{"compound": "F-covered Si(100)-p(2×1) with all dimers doubly occupied (one F per dimer Si)", "system": "O atom (in CO; bonded to C) of reacted CO (inserted into a surface Si-Si bond), adsorbed at an areal density of 0.85/nm²", "method": "PBEsol ΔSCF on r2SCAN+rVV10 geometries", "remark": "other products may be lower; less sure, as electrons probably drifted into a level that the hole pulls down", "core-level O 1s binding energy (from the vacuum level of the adsorbate-free surface, calibrated to one measured line) [eV]": 536.99}
{"compound": "hydroxyl-covered MgO(111) bearing 13.1 bridge-bonded OH per nm²", "system": "surface O atom (bonded to H and 3 Mg, and to Mg of the adsorbate; 0.1 Å above the adsorbate-free surface's top heavy atom; one of 2 alike) beside the adsorbed product of the step O-Mg(C5H5)* + H2O → O-Mg(OH)* + CpH (earlier: MgCp2 binds at O-H and loses Cp as CpH), adsorbed at an areal density of 1.09/nm²", "method": "HSE06 ΔSCF on r2SCAN+rVV10 geometries", "remark": "its lab check passed, but had no case like this; the product may have lower forms", "core-level O 1s binding energy (from the vacuum level of the adsorbate-free surface, calibrated to one measured line) [eV]": 534.66, "core-level O 1s binding-energy shift (relative to the substrate's own line) [eV]": 2.57}
{"compound": "sandwich of non-crystalline HfO2 between TiN(001) slabs (oxygen content raised by 5.2 atoms per nm²)", "system": "O atom (bonded to 3 Hf at 2.04 to 2.18 Å; 2.5 Å from the defect's centre; 4.4 Å into the amorphous HfO2 from the electrode's outer plane) at interstitial O (4.3 Å into the amorphous HfO2 from the electrode's outer plane) in a stack", "method": "r2SCAN ΔSCF", "remark": "atoms' shifts narrowly missed their lab check; one small model of the interface; the stack has a lower, rebuilt form; includes a wider rearrangement of the stack; atoms move off their sites; the oxide's binding energies are probably too high", "core-level O 1s binding energy (from the Fermi level, calibrated to one measured line) [eV]": 529.70}
{"compound": "(010)-oriented monoclinic ZrO2 between two (001)-oriented TiN electrodes with O added at an areal density of 5.5 nm⁻²", "system": "O atom (bonded to 1 H at 1.02 Å, 1 Ti at 2.02 Å and 1 Zr at 2.06 Å; bonded to the added H; 2.0 Å into the monoclinic ZrO2(010) from the electrode's outer plane) at H on O's site (2.0 Å into the monoclinic ZrO2(010) from the electrode's outer plane) in a stack", "method": "LAK ΔSCF on r2SCAN geometries", "remark": "atoms' shifts narrowly missed their lab check; one small model of the interface; includes a wider rearrangement of the stack; atoms move off their sites; the oxide's binding energies are probably too high", "core-level O 1s binding energy (from the Fermi level, calibrated to one measured line) [eV]": 531.04}
{"compound": "a-HfO2 functionalized with OH at 6.7 groups/nm²", "system": "surface O atom (bonded to 2 H and Hf; donating an H bond to Cl, donating an H bond to O; 0.1 Å below the adsorbate-free surface's top heavy atom) beside reacted Si2Cl6 (split into Cl5Si2 (on O) and Cl (with no bond to the surface)), adsorbed at an areal density of 0.84/nm²", "method": "HSE06 ΔSCF on r2SCAN+rVV10 geometries", "remark": "its lab check passed, but had no case like this; one small patch, and a learned potential made the glass; other products may be lower", "core-level O 1s binding energy (from the vacuum level of the adsorbate-free surface, calibrated to one measured line) [eV]": 537.80, "core-level O 1s binding-energy shift (relative to the substrate's own line) [eV]": 3.45}
{"compound": "SiO2 on strain-free, (001)-oriented Si0.5Ge0.5", "system": "mean line of the regular O atoms inside the amorphous SiO2 in a stack", "method": "HSE06 ΔSCF", "remark": "one small model of the interface; the alloy is an ordered stand-in", "core-level O 1s binding energy (from the valence band maximum of Si0.5Ge0.5, calibrated to one measured line) [eV]": 532.80}
{"compound": "a-Al2O3 functionalized with OH at 7.2 groups/nm²", "system": "surface O atom (bonded to H and 2 Al; donating an H bond to I; 2.4 Å below the adsorbate-free surface's top heavy atom) beside reacted HI (split into I (with no bond to the surface) and H (on O)), adsorbed at an areal density of 0.90/nm²", "method": "HSE06 ΔSCF on r2SCAN+rVV10 geometries", "remark": "its lab check passed, but had no case like this; one small patch, and a learned potential made the glass; the surface is metastable, as it has a lower form; other products may be lower", "core-level O 1s binding energy (from the vacuum level of the adsorbate-free surface, calibrated to one measured line) [eV]": 537.96, "core-level O 1s binding-energy shift (relative to the substrate's own line) [eV]": 1.97}
{"compound": "clean bixbyite In2O3(111) surface", "system": "surface O atom (bonded to H and 3 In; 0.1 Å above the adsorbate-free surface's top heavy atom) beside reacted acetic acid (split into C2H3O2 (on In) and H (on O)), adsorbed at an areal density of 0.56/nm²", "method": "HSE06 ΔSCF on r2SCAN+rVV10 geometries", "remark": "other products may be lower", "core-level O 1s binding energy (from the vacuum level of the adsorbate-free surface, calibrated to one measured line) [eV]": 537.09, "core-level O 1s binding-energy shift (relative to the substrate's own line) [eV]": 2.19}
{"compound": "(101)-oriented α-cristobalite SiO2 with a single-silanol surface concentration of 4.9 × 10¹⁴ cm⁻²", "system": "surface O atom (bonded to H and Si, and to Hf of the adsorbate; level with the adsorbate-free surface's top heavy atom) beside the adsorbed product of the step Hf-O-H* + SiMe3(NMe2) → Hf-O-SiMe3* + HNMe2 (earlier: HfCl4 binds at O-H and loses Cl as HCl, then H2O replaces the grafted group's Cl with OH, releasing HCl (three times)), adsorbed at an areal density of 0.61/nm²", "method": "r2SCAN ΔSCF on r2SCAN+rVV10 geometries", "remark": "its lab check passed, but had no case like this; the product may have lower forms", "core-level O 1s binding energy (from the vacuum level of the adsorbate-free surface, calibrated to one measured line) [eV]": 539.59, "core-level O 1s binding-energy shift (relative to the substrate's own line) [eV]": 1.62, "initial-state part of the O 1s shift (relative to the substrate's own line) [eV]": 1.31, "final-state (screening) part of the O 1s shift (relative to the substrate's own line) [eV]": 0.31}
{"compound": "a-HfO2 with Ru(0001) top and bottom electrodes", "system": "O atom (bonded to 2 Hf at 2.04 to 2.25 Å and 2 Ru at 2.17 to 2.21 Å; 1.7 Å into the amorphous HfO2 from the electrode's outer plane) in a stack", "method": "PBEsol ΔSCF on r2SCAN geometries", "remark": "atoms' shifts narrowly missed their lab check; one small model of the interface; the stack has a lower, rebuilt form; the oxide's binding energies are probably too high", "core-level O 1s binding energy (from the Fermi level, calibrated to one measured line) [eV]": 530.48}
{"compound": "amorphous InGaZnO4 with 6.9 OH per nm²", "system": "O atom (in C10H14InO4; bonded to C and In; accepting an H bond from O; one of 4 alike) of the adsorbed product of the step O-H* + In(acac)3 → O-In(acac)2* + Hacac, coverage 0.86 per nm²", "method": "HSE06 ΔSCF on r2SCAN+rVV10 geometries", "remark": "its lab check passed, but had no case like this; one small patch, and a learned potential made the glass; the surface is metastable, as it has a lower form; the product may have lower forms", "core-level O 1s binding energy (from the vacuum level of the adsorbate-free surface, calibrated to one measured line) [eV]": 536.43, "core-level O 1s binding-energy shift (relative to the substrate's own line) [eV]": 1.89}
{"compound": "Mo(110), with half a layer of O in threefold hollows (2×1)", "system": "O atom (bonded to C, and to 2 Mo of the surface) of intact adsorbed acetic acid, coverage 0.89 per nm²", "method": "PBEsol ΔSCF on r2SCAN+rVV10 geometries", "core-level O 1s binding energy (from the Fermi level, calibrated to one measured line) [eV]": 532.96}